Simulation summary

HLE16 gives RbMnO2 (P-1) (remark: not the ground state) a largest spin moment on one atom of 4.032 μB.
DFT-r2SCAN predicts that Ag substituting for Cu (4-fold site) in MgCu5O8 (I-4m2) (1 in 10) (remark: not the ground state) has a largest spin moment on one atom of 0.968 μB.
HSE06+D3(BJ) gives a sheet of V2Sn3S10 (C2/m) (1 layer) (remark: doubtful: the cells may be in different spin or electronic states, so their differences needn't come from the stated change) a largest spin moment on one atom of 1.163 μB.
r2SCAN+rVV10 gives cubic perovskite SrFeO3 a largest spin moment on one atom of 3.272 μB. When it is measured, the ordered moment is 2.7 μB (cubic perovskite, for Fe, spiral order, near-stoichiometric oxygen).
DFT-r2SCAN predicts that a (110) slab of L21 TiFe2Al (6.1 Å thick film) (remark: doubtful) has a largest spin moment on one atom of 2.508 μB.
DFT-PBEsol gives RbEuAsS3 (P21/c) a largest spin moment on one atom of 6.776 μB.
MS-PBEl gives As incorporated on the Se sublattice (As_{Se}) in ordered CaSe0.5Te0.5 (P4/mmm) (25% As doping) (remark: doubtful: differences from other cells or methods may come from unequal k-meshes, smearings or other settings) a largest spin moment on one atom of 0.290 μB.
DFT-r2SCAN predicts that a (110) slab of WMo2Cr (F-43m) (8.7 Å thick film) (remark: doubtful) has a largest spin moment on one atom of 2.742 μB.
DFT-r2SCAN predicts that K2NiPbN6O12 (Fm-3) has a largest spin moment on one atom of 1.516 μB.
DFT-HSE06 predicts that a (11-20) slab of BaVF6 (R-3m) (7.4 Å thick film) has a largest spin moment on one atom of 0.822 μB.
r2SCAN+rVV10 predicts that BaCrSn2F8 (P-1) has a largest spin moment on one atom of 3.139 μB.
r2SCAN+rVV10 predicts that a (100) slab of CsCuF3 (P4/mbm) (9.7 Å thick film) has a largest spin moment on one atom of 0.774 μB.